Simulation summary

Within DFT (LDA), FeZn3O4 (Amm2) (spins parallel) is found to have a total magnetic moment per atom of 0.52 μ_B/atom.
BiCrSe₂ (R3̄m, rhombohedral) was studied in HISS, where its total magnetic moment per atom equals 0.00 μ_B/atom.
Within DFT-r2SCAN, Co₅Mn₃Ni₂ (P3m1, trigonal) (remark: doubtful) is found to have a total magnetic moment per atom of 2.00 μ_B/atom.
Within r2SCAN+rVV10, MnCo4Al2Cd (Pmmm) is found to have a total magnetic moment per atom of 0.79 μ_B/atom.
Within DFT-HSE06, CoNi4 (I4/m) (+4.5% shear strain between [110] and [001]) is found to have a total magnetic moment per atom of 1.05 μ_B/atom.
Within rVV10, O (P42/mnm) (at 1.5 GPa) is found to have a total magnetic moment per atom of 1.00 μ_B/atom.
Within HISS, NpB2C (R-3m) is found to have a total magnetic moment per atom of 0.84 μ_B/atom.
Co₂Fe₈Pt (C2/m, monoclinic) was studied in DFT-r2SCAN, where its total magnetic moment per atom equals 2.43 μ_B/atom.
Within HISS, CrPt9Au2 (P4/mmm) is found to have a total magnetic moment per atom of 0.53 μ_B/atom.
Within PBEsol+SOC, As₄Fe₆Mg (P6̄m2, hexagonal) is found to have a total magnetic moment per atom of 0.24 μ_B/atom.
CrMnPt4Al2 (P4/mmm) (on the lattice of CrMnRh4Al2) was studied in DFT-PBEsol, where its total magnetic moment per atom equals 0.92 μ_B/atom.
When FeGaNi2 (orthorhombic martensite) at ambient pressure is measured, the saturation moment per atom is 0.792 μB (5 K). FeGaNi₂ (P4/mmm, tetragonal) (at p = 7.5 GPa) was studied in DFT-r2SCAN, where its total magnetic moment per atom equals 0.96 μ_B/atom.